DFT results

Pnna BiTaO4(010) on Fm-3m Rb2S(110), fit 2 | r2SCAN+rVV10 | separation work: 0.954 J m-2 | smallest cross-interface atomic separation: 2.46 Å | interface dipole potential: -0.557 eV
ZrS2(0001)/CdCN2(11-20) stack | r2SCAN+rVV10 | separation work: 0.371 J m-2 | smallest cross-interface atomic separation: 2.76 Å | interface dipole potential: 0.545 eV
Zr2Si(001)/ScNi2(100) stack | r2SCAN+rVV10 | separation work: 4.04 J m-2 | smallest cross-interface atomic separation: 2.35 Å | contact potential Vc: 0.473 eV
Pm-3m LaB6(111) on I-42d SiO2(101) | r2SCAN+rVV10 (remark: this method failed a lab check: work of separation) | separation work: 0.590 J m-2